First-principles data

crystal  system  functional  remark  log10 of the equilibrium fractional coverage by the intact molecule, ignoring reactions (250 °C)
non-crystalline Si3N4 with 4.3 surface NH2 and 4.3 surface NH per square nanometer  bis(ethylbenzene)molybdenum adsorbed on a full inhibitor layer of acetic acid (bound by AcOH + NH2* → C2H3O2* + NH3; 4.3 per nm²), less one molecule per cell,, in-plane cell area 1.16 nm², pressure of the gas 10 Pa  transition-state theory on ωB97M-V//r2SCAN+rVV10  not checked against measurements; one patch of a glass that a learned potential made; the slab has a lower form; with estimated vibrations  -3.1
methylated a-SiO2 representing SiOCH, with surface densities of 2.8 nm⁻² for Si-CH3 and 1.4 nm⁻² for OH  bis(ethylcyclopentadienyl)ruthenium adsorbed, in-plane cell area 1.45 nm², pressure of the gas 10 Pa  transition-state theory on ωB97M-V//r2SCAN+rVV10  not checked against measurements; one patch of a glass that a learned potential made; the slab may have a lower form  -5.5
pristine W(110)  Mo(CO)6 adsorbed on a full inhibitor layer of acetylacetone (enol) (bound by Hacac → C5H7O2* + ½ H2; 2.7 per nm²), less one molecule per cell,, in-plane cell area 1.48 nm², pressure of the gas 10 Pa  transition-state theory on r2SCAN+rVV10  not checked against measurements; the adsorbed molecule has taken so much charge that it has all but reacted; with estimated vibrations  0.0
pristine Ru(0001)  bis(ethylcyclopentadienyl)ruthenium adsorbed on a full inhibitor layer of butanethiol (bound by BuSH → C4H9S* + ½ H2; 5.7 per nm²), in-plane cell area 1.57 nm², pressure of the gas 10 Pa  transition-state theory on optB88-vdW//r2SCAN+rVV10  not checked against measurements; with estimated vibrations  -8.0
TiN(100) (clean surface)  (1-ethyl-1,4-cyclohexadiene)(ethylbenzene)ruthenium adsorbed on a full inhibitor layer of acetylacetone (enol) (bound by Hacac → C5H7O2* + ½ H2; 3.4 per nm²), less one molecule per cell,, in-plane cell area 1.78 nm², pressure of the gas 10 Pa  transition-state theory on optB88-vdW//r2SCAN+rVV10  not checked against measurements; its electronic state is in doubt; with estimated vibrations  -7.3
a-HfO2 (6.7 OH/nm²)  (cyclopentadienyl)tris(dimethylamido)hafnium adsorbed on a full inhibitor layer of acetylacetone (enol) (bound by Hacac + OH* → C5H7O2* + H2O; 3.3 per nm²), less one molecule per cell,, in-plane cell area 1.19 nm², pressure of the gas 10 Pa  transition-state theory on HSE06-D3(BJ)//r2SCAN+rVV10  not checked against measurements; one patch of a glass that a learned potential made; with estimated vibrations  -8.4